Calculated properties

| compound | symmetry | theory | result |
|---|---|---|---|
| CoSnF6·6H2O | No. 2 | r2SCAN+U+rVV10 | net spin moment 0.12 μB/atom |
| IrRh2Y | No. 166 | DFT-r2SCAN | lightness (L*) 83; CIE a* 3; b* value 2; C* 3 |